DFT results

1. IrTa (Pmma), substitutional hafnium on the tantalum site (Hf_Ta) (site 1 of 2), 1 in 12: r2SCAN+rVV10 substitution energy -0.32 eV
2. CoCu7(010) (P21/m), 6.2 Å film: DFT-HSE06 computed band gap Eg 0.00 eV
3. BiBr6CsGe(11-20) (P312), 14.5 Å film: WC ionization potential (IP) 6.39 eV
4. FrTe2V(001) (C2/c), 11.3 Å film: DFT-r2SCAN average distance from each atom to its closest neighbor 2.945 angstrom, separation of the film's two opposite outermost atomic planes 10.81 angstrom, separation of the closest pair of atoms 2.482 angstrom
5. GaN2Sc(010) (C2/m), 7.7 Å film: DFT (LDA) (remark: doubtful: it includes the strain energy of another functional's geometry) surface energy per unit area 2.65 J/m^2
6. I2KTl (R-3m), substitutional lead on the thallium site (Pb_Tl), 1 in 7: DFT-HSE06 substitution energy 1.89 eV
7. AlW, (001) film, about 11 Å thick, with Ga for the outermost Al: DFT-PBEsol average distance from each atom to its closest neighbor 2.657 angstrom, thickness excluding van der Waals radii 9.517 angstrom, distance from a substituent to the closest unsubstituted atom of the slab 2.732 angstrom
8. Pd5SnY (P4/mmm), substitutional scandium on the yttrium site (Sc_Y), 12.5% Sc: DFT-r2SCAN DOS within ~0.4 eV of EF 0.206 states/eV per atom